Computed values

cleavage of AlH₃Cl* into AlH₂Cl* + H* on a D0₂₃ ZrAl₃(110) slab terminated by Al
functional: RPBE//rev-vdW-DF2
intrinsic activation energy of the surface step, from the adsorbed reactant: 0.07 eV

(110) surface of diamond covered with hydrogen except at the reaction site, reaction H(g) + SiH3* → SiH2* + H2(g) (abstraction by a radical) at a surface C atom, a neighbouring C bears H, 1.07 nm² cell
functional: HSE06-D3(BJ)//r2SCAN+rVV10
remark: r2SCAN+rVV10 missed its lab check on barriers; no saddle was found
effective energy barrier including the desorption step (largest climb from any state to any later state): 0.07 eV